[HSE06@PBE] Ge4SSe3 (space group Pm), -0.75% uniaxial strain along [010] (remark: doubtful: the step to a band edge, which was taken from another method's bands, may not hold here): calculated minimum direct band gap = 1.488 eV
[HSE06@PBE] strontium gallium tantalate (Sr2GaTaO6) (space group Fm-3m), +3% biaxial strain in the (110) plane, other dimensions held: calculated minimum direct band gap = 5.627 eV
[hybrid DFT (HSE06)] ZnIn2SnO6 (space group P-6m2), at 5 GPa: calculated minimum direct band gap = 0.277 eV
[hybrid DFT (HSE06)] ZrSiC2 (space group P3m1), +1% biaxial strain in the (0001) plane: calculated minimum direct band gap = 1.438 eV
[DFT (PBEsol)] Hf3Zr2O10 (space group R-3m), at 4 GPa: calculated minimum direct band gap = 3.689 eV
[HSE06@PBE] InGaAl2Sb4 (space group Cm): calculated minimum direct band gap = 1.068 eV
[DFT (PBEsol)] HfZr2TiO8 (space group Pm), -1.5% biaxial strain in the (001) plane: calculated minimum direct band gap = 3.535 eV
[HSE06@PBE] bismuth trioxide (Bi2O3) (space group Fd-3m), +0.5% biaxial strain in the (111) plane: calculated minimum direct band gap = 4.062 eV; vs measured: unstrained Bi2O3 (β, tetragonal, P-421c): band gap 2.58 eV